When Nb5Ru intermetallic (space group P4/mmm) (+1.6% [100] uniaxial strain) is calculated with HSE06, the density of states within about 0.2 eV of the Fermi level is 0.653 states/eV per atom, the energy relative to the unstrained cell is 1.355 meV/atom and the uniaxial stress, positive in tension is 1.360 GPa.
When As2GaIn3N2 (space group P3m1) is calculated with vdW-DF, the density of states within about 0.2 eV of the Fermi level is 0.109 states/eV per atom.
We ran r2SCAN on Mo3Ir (space group P2/m) and found that its density of states within about 0.2 eV of the Fermi level is 0.926 states/eV per atom and its mean Fermi velocity is 4.250 10⁵ m/s.
We ran HISS on CGe5Si2 (space group P3m1) (ε = +1.5% along [11-20], all other strain components zero) and found that its density of states within about 0.2 eV of the Fermi level is 0.028 states/eV per atom, its energy relative to the unstrained cell is 2.402 meV/atom and its uniaxial stress, positive in tension is 2.695 GPa.
We ran PBEsol on ZrRuFeSn (space group F-43m) (+0.8% uniaxial strain along [110]) and found that its density of states within about 0.2 eV of the Fermi level is 0.176 states/eV per atom, its mean Fermi velocity is 2.028 10⁵ m/s, its energy relative to the unstrained cell is 0.818 meV/atom and its uniaxial stress, positive in tension is 2.085 GPa.
When B1 hafnium carbide (+0.5% [110] uniaxial strain) is calculated with r2SCAN, the density of states within about 0.2 eV of the Fermi level is 0.121 states/eV per atom, the Drude plasma energy (mean over directions) is 3.706 eV, the resistivity times mean free path, ρλ (mean over directions) is 27.44 10⁻¹⁶ Ω m², the energy relative to the unstrained cell is 0.435 meV/atom and the uniaxial stress, positive in tension is 2.267 GPa.
When Sn4O (tin oxide) (space group Pm-3m) is calculated with WC, the density of states within about 0.2 eV of the Fermi level is 0.301 states/eV per atom.
When orthorhombic palladium monosilicide ((100) plane strained biaxially by -3.6%, remaining dimensions unchanged) is calculated with optB88-vdW, the density of states within about 0.2 eV of the Fermi level is 0.268 states/eV per atom.
We ran TPSS on AgAl3 intermetallic (space group Cmcm) and found that its density of states within about 0.2 eV of the Fermi level is 0.361 states/eV per atom.
We ran LDA on Ti2Pd3Ag intermetallic (space group P4mm) (in the Hf2Pd3Ag lattice) and found that its density of states within about 0.2 eV of the Fermi level is 0.500 states/eV per atom.
We ran PBEsol on ZrAuCu4 intermetallic (space group F-43m) (under biaxial strain of -0.8% in the (111) plane) and found that its density of states within about 0.2 eV of the Fermi level is 0.558 states/eV per atom, its energy relative to the unstrained cell is 1.741 meV/atom and its mean in-plane stress, positive in tension is -2.575 GPa.
When Mg2AuCu intermetallic (space group P4/mmm) (in the Mg2AuAg lattice) is calculated with HISS+SOC, the density of states within about 0.2 eV of the Fermi level is 0.253 states/eV per atom and the mean Fermi velocity is 12.41 10⁵ m/s.
We ran PBEsol on ScIrGa2 intermetallic (space group Cmcm) and found that its density of states within about 0.2 eV of the Fermi level is 0.595 states/eV per atom.
When Hf3Al2B4 (space group R32) (+1.6% uniaxial strain along [1-100]) is calculated with r2SCAN+SOC, the density of states within about 0.2 eV of the Fermi level is 0.111 states/eV per atom, the energy relative to the unstrained cell is 2.902 meV/atom and the uniaxial stress, positive in tension is 4.632 GPa.
When CrRh4 intermetallic (space group I4/m) (-1% [100] uniaxial strain) is calculated with WC, the density of states within about 0.2 eV of the Fermi level is 1.059 states/eV per atom, the spin polarisation near the Fermi level is 21.59 % and the largest spin moment on one atom is 2.203 μB.
We ran SOGGA on L12 Au3Cu (remark: doubtful) and found that its density of states within about 0.2 eV of the Fermi level is 0.310 states/eV per atom.
When Pd2AgB (space group R3m) is calculated with AM05, the density of states within about 0.2 eV of the Fermi level is 0.239 states/eV per atom and the mean Fermi velocity is 8.085 10⁵ m/s.
We ran PBEsol on YLaPdCu intermetallic (space group F-43m) (in the YScPdCu lattice) and found that its density of states within about 0.2 eV of the Fermi level is 0.793 states/eV per atom, its mean Fermi velocity is 4.082 10⁵ m/s, its Drude plasma energy (mean over directions) is 5.287 eV and its resistivity times mean free path, ρλ (mean over directions) is 9.179 10⁻¹⁶ Ω m².
We ran HISS on nickel disilicide (space group I4/mcm) and found that its density of states within about 0.2 eV of the Fermi level is 0.175 states/eV per atom.
We ran rMS-RPBEl on CoPdB2 (cobalt palladium boride) (space group Amm2) and found that its density of states within about 0.2 eV of the Fermi level is 0.480 states/eV per atom and its mean Fermi velocity is 3.716 10⁵ m/s.
We ran LDA+SOC on WPd2Ag intermetallic (space group P4/mmm) (under biaxial strain of -0.75% in the (001) plane) and found that its density of states within about 0.2 eV of the Fermi level is 0.513 states/eV per atom and its mean Fermi velocity is 5.121 10⁵ m/s.
We ran HSE06 on Ni2CuSi (nickel copper silicide) (space group I4/mmm) and found that its density of states within about 0.2 eV of the Fermi level is 0.373 states/eV per atom and its mean Fermi velocity is 7.083 10⁵ m/s.
When La4As (lanthanum arsenide) (space group Pm-3m) is calculated with HSE06, the density of states within about 0.2 eV of the Fermi level is 1.438 states/eV per atom, the shear modulus (Hill average) is 15.15 GPa, the Young's modulus (Hill average) is 40.39 GPa, the elastic constant C11 is 86.81 GPa, the elastic constant C12 is 16.86 GPa and the elastic constant C44 is 7.97 GPa.
We ran PBEsol on Sc2NiAl intermetallic (space group P4/mmm) (in the Sc2NiIn lattice) and found that its density of states within about 0.2 eV of the Fermi level is 0.664 states/eV per atom.
We ran HSE06 on Pt2CdGa intermetallic (space group P4/mmm) and found that its density of states within about 0.2 eV of the Fermi level is 0.218 states/eV per atom.
When LiPdAl2 (space group Fm-3m) is calculated with r2SCAN, the density of states within about 0.2 eV of the Fermi level is 0.216 states/eV per atom, the mean Fermi velocity is 11.12 10⁵ m/s, the Drude plasma energy (mean over directions) is 7.254 eV and the resistivity times mean free path, ρλ (mean over directions) is 10.85 10⁻¹⁶ Ω m².
We ran LDA on nickel germanide (space group Pmmn) (in the NiSi lattice) and found that its density of states within about 0.2 eV of the Fermi level is 0.262 states/eV per atom and its mean Fermi velocity is 6.579 10⁵ m/s.
When BGa2InSb4 (space group Pm) (under biaxial strain of +3% in the (001) plane) is calculated with AM05 (remark: doubtful: the average over energy may be far from the value at the Fermi level itself, and can even change the other way), the density of states within about 0.2 eV of the Fermi level is 0.078 states/eV per atom.
We ran SCAN+rVV10 on TiRhAg2 intermetallic (space group I4/mmm) and found that its density of states within about 0.2 eV of the Fermi level is 0.403 states/eV per atom and its mean Fermi velocity is 4.112 10⁵ m/s.
We ran MGGAC on Cu3Au-type Ir3V (+3% [001] uniaxial strain) and found that its density of states within about 0.2 eV of the Fermi level is 0.470 states/eV per atom and its mean Fermi velocity is 5.219 10⁵ m/s.
When LuMo5 intermetallic (space group P4/mmm) (-0.5% [100] uniaxial strain) is calculated with WC, the density of states within about 0.2 eV of the Fermi level is 0.765 states/eV per atom.
We ran r2SCAN+rVV10 on Fe5Ga intermetallic (space group Cmmm) (under biaxial strain of +1.6% in the (001) plane) and found that its density of states within about 0.2 eV of the Fermi level is 0.557 states/eV per atom, its spin polarisation near the Fermi level is -36.23 % and its largest spin moment on one atom is 2.825 μB.